First-principles data

SiF4 on p(2×1)-O/Mo(110), 0.5 ML O in threefold hollows (coverage 0.89 per nm², intact) was studied in r2SCAN+rVV10 (remark: partly dissociated, with a bond stretched by over 18%; at best metastable, as a reacted form is lower in r2SCAN+rVV10), where its closest bonding distance of adsorbate F to surface Mo equals 2.10 angstrom, its closest bonding distance of adsorbate Si to surface O equals 1.72 angstrom and its largest change in Si–F bond distance upon adsorption equals 0.347 angstrom.